With r2SCAN, we obtain for K2Tl2CdF6 (C2/m) a m* of holes at 3° from the normal to (100) of 1.2 m_0, a b-axis hole effective mass of 1.9 m_0 and a valence-band hole effective mass at an angle of 3° to c of 10 m_0.

With r2SCAN, we obtain for PdCu3Au (C2/c) a calculated electronic band gap of 0.0 eV.

With r2SCAN+rVV10 shifted to the HSE06 gap, we obtain for Sr2LaInTe4 (P2/m) a long-wavelength limit of the optical refractive index n_∞ of 2.79, an ion-clamped dielectric constant of 7.77, a n at 589 nm of 3.34, a Δn (long-wavelength limit) of 0.157, a Δn(589 nm) of 0.616 and a lowest photon energy with direct absorption coefficient α_dir ≥ 1 μm⁻¹ of 1.85 eV.

Calculations on CrPd6In (P4/mmm) with r2SCAN (remark: metallic, and in good metals electrons carry most of the heat) yield a Pugh's ductility index (B/G) of 3.33, a longitudinal sound velocity of 4.58 km/s, a sound velocity v_T (shear mode) of 2.12 km/s, an average speed of sound of 2.39 km/s, a T_Debye of 286 K and a minimum lattice thermal conductivity κ_min of 0.79 W/(m K).

Calculations on Tl2NpBr6 (P-31m) with r2SCAN+rVV10 yield a volumetric mass density of 5.37 g/cm3.

Calculations on ordered Mg0.75Hg0.25Po (P-43m) with HSE06 yield a calculated electronic band gap of 0.9 eV.

With r2SCAN, we obtain for V6FeRu (Cmmm) a Fe magnetic moment of 1.40 μB and a Ru magnetic moment of 0.14 μB.

Calculations on ZrMn2C2 (P-3m1) with r2SCAN yield an energy width ΔE of the hyperbolic window of 0.00 eV and an interband ε_2 averaged over 800–2500 nm of 32.

Calculations on GdZnSn2 (P4/nmm) with r2SCAN yield a G-modulus of 38.0 GPa, a tensile modulus of 95.3 GPa, a Poisson's ratio ν of 0.25, a volumetric mass density of 8.10 g/cm3, a hydrostatic bulk modulus of 64.0 GPa and a universal anisotropy index A^U of 0.36.

Calculations on La2AuS4 (P2_1/c) with r2SCAN with spin–orbit coupling yield a spin-orbit-induced spin splitting in the valence band of 0.00 meV, a valence-band spin-splitting coefficient α of 0.00 eV Å, a conduction-band spin splitting of 0.00 meV and a conduction-band spin-splitting coefficient α of 0.00 eV Å.

With r2SCAN, we obtain for calcium pyroborate (P2_1/c) a C11 of 124 GPa, a C12 of 67.0 GPa, a C13 of 73.3 GPa, a C22 of 209 GPa, a C23 of 53.7 GPa and a C33 of 167 GPa.

With r2SCAN, we obtain for BaPd3As2 (C2/m) a lightness in the CIE L*a*b* color space of 73, a color coordinate a* of 2, a CIELAB yellow-blue coordinate b* of 5 and a C* value in CIELAB color space of 6.